{"formula": "gas-phase ion-pair formation e⁻ + RuMeF → RuMe⁺ + F⁻ + e⁻", "xc": "CCSD(T)//ωB97X-D3(BJ)", "remark": "not checked against measurements; a ground state's spin is unsure", "thermochemical threshold at 0 K [eV]": 8.76}
{"formula": "CCCCC* → CCC* + C2* on Al-terminated Al₃Ti(110)", "xc": "rev-vdW-DF2", "TS bond distance of the cleaving C–C bond [Å]": 2.15, "ν‡ (magnitude of the imaginary frequency, fixed slab) [cm-1]": 474, "ZPE(TS) − ZPE(reactant state) [eV]": -0.06}
{"formula": "In-terminated InAs(001)/Al₂O₃ heterostructure", "case": "O atom (bonded to 1 Al at 1.80 Å and 2 In at 2.05 to 2.13 Å; 0.2 Å into the InAs from the interface) in a stack", "xc": "r²SCAN ΔSCF on HSE06 geometries", "remark": "atoms' shifts narrowly missed their lab check; one small model of the interface; includes this model's interface dipole", "O 1s binding energy shift relative to the average inside the amorphous Al₂O₃ [eV]": -1.33}
{"formula": "Zr vacancy on Al-terminated D023 Al3Zr(103)", "case": "most stable termination, unreconstructed", "xc": "DFT-PBEsol", "remark": "not checked against measurements; its lowest form is Al vacancy plus Al on Zr's site; this ideal face wouldn't be stable in equilibrium", "E_form^eff (T = 300 °C, vs. bulk crystal at exact stoichiometry) [eV]": 0.52}
{"formula": "amorphous In-Ga-Zn-O (In:Ga:Zn = 2:1:1)", "case": "O atom (bonded to 2 In and 1 Ga; 2.69 Å from the defect) at an O vacancy holding two H (charge +2; as one H on metal and a hydroxyl; the missing O was bonded to 2 In and 2 Zn; nearest metals Zn at 1.9 Å, In at 2.2 Å, In at 2.2 Å, Zn at 2.6 Å and Zn at 3.5 Å)", "xc": "DFT-r2SCAN", "remark": "such values missed their lab check; a learned potential made the glass", "¹⁷O QCC (C_Q) [MHz]": 5.00, "electric field gradient asymmetry parameter": 0.66}
{"formula": "trisilylamine adsorbed on hydroxylated anatase TiO2(001), with 4.7 terminal OH per nm²", "case": "coverage 0.78 × 10¹⁴ cm⁻², molecular state", "xc": "ωB97M-V//r²SCAN+rVV10", "remark": "not checked against measurements; the real surface's reconstruction is left out", "adsorption energy E_ads (negative = exothermic) [eV]": -0.80}
{"formula": "AlCl₃ on α-quartz SiO₂(0001) with 9.7 F per nm²", "case": "coverage 0.70 × 10¹⁴ cm⁻², molecular state", "xc": "r²SCAN+rVV10", "remark": "not checked against measurements", "E(adsorbate/surface) − E(surface) − ½E(Al₂Cl₆) [eV]": 0.02}
{"formula": "(0001)-oriented β-Si₃N₄ with surface concentrations of 6.0 × 10¹⁴ NH₂/cm² and 6.0 × 10¹⁴ NH/cm²", "case": "surface N atom (bonded to 2 H and Si, and to Si of the adsorbate; level with the adsorbate-free surface's top heavy atom) beside intact adsorbed SiF4, at a coverage of 0.67/nm²", "xc": "r²SCAN on r²SCAN+rVV10 geometries", "ground-state partial charge on N from Bader analysis [e]": -1.71, "Bader charge of N with the core hole (hole charge included) [e]": -1.52}
{"formula": "3C-SiC", "sg": "F-43m", "case": "Hf on Si's site, neutral, 1e20 defects/cm³", "xc": "r²SCAN + T-matrix and Boltzmann transport", "remark": "this method missed its lab check", "LTC at 300 K with a 20 nm boundary MFP [W/(m K)]": 30.5, "LTC at 300 K with a 100 nm boundary MFP [W/(m K)]": 65.7, "LTC at 300 K with a 1000 nm boundary MFP [W/(m K)]": 98.1}
{"formula": "vacant O site near the junction of Al₂O₃ with the (001) surface of Si", "case": "3.8 Å into the amorphous Al2O3 from interface 2, the lower (001) face of Si against Al2O3, at a site bonded to 3 Al, Fermi level at the VBM of Si, against O2 molecules", "xc": "DFT-r2SCAN", "remark": "one site in one model; includes a wider rearrangement of the stack; not checked against measurements", "E_f (q = 0) [eV]": 6.07}
{"formula": "asymmetric 26.5° grain boundary (7 -12 4)/(-13 -6 2) (Σ19) in fcc Rh", "xc": "DFT-r2SCAN", "ΔV/A [Å]": 0.36, "nearest-neighbour Rh–Rh spacing (minimum) [Å]": 2.41}
{"formula": "the gas-phase dissociation GeMe2Cl → GeMe2 + Cl", "xc": "PBE0-D3(BJ)//ωB97X-D3(BJ)", "remark": "not checked against measurements; a structure keeps a stray imaginary mode", "bond strength (BDE, 0 K) [eV]": 3.26}